First-principles data

CHCHCHCHCCHC* → CHCCHCHCCHC* + H* on Ru(101̄1) / harmonic transition-state theory on optB88-vdW//rev-vdW-DF2 (remark: the same calculation in rev-vdW-DF2 missed its lab check on barriers; close to its periodic image, so may depend on the cell's size) / decadic logarithm of the forward rate coefficient in s⁻¹ at 200 °C: 10.3 / decadic logarithm of the forward rate coefficient in s⁻¹ at 300 °C: 10.8 / decadic logarithm of the forward rate coefficient in s⁻¹ at 400 °C: 11.1 / log10(k_rev/s⁻¹) at 300 °C, per site at unit coverages: 6.9